Computed values

| Crystal | Space group | Case | Theory | Remark | Result |
|---|---|---|---|---|---|
| NiAs-type scandium monotelluride | P6_3/mmc, No. 194 | -2.4% strain along the [11-20] axis, no transverse cell relaxation | MS1 | doubtful | mean Fermi velocity 3.382 10⁵ m/s |
| FeCo2Pd | P4/mmm, No. 123 | keeping the FeCo2Ni lattice | DFT (PBEsol) | - | mean Fermi velocity 3.202 10⁵ m/s; largest spin moment on one atom 2.555 μB; magnetocrystalline anisotropy (positive for an easy axis) -0.014 meV/atom; magnetocrystalline anisotropy per volume (positive for an easy axis) -0.218 MJ/m³; orbital moment of the most magnetic element 0.044 μB |
| TiRh3 | Pm-3m | +3.6% biaxial strain in the (110) plane, other dimensions held | MVS | - | mean Fermi velocity 3.653 10⁵ m/s |
| tetragonal TiRh | - | ε_[001] = +3%, uniaxial | HSE12s | - | mean Fermi velocity 5.591 10⁵ m/s |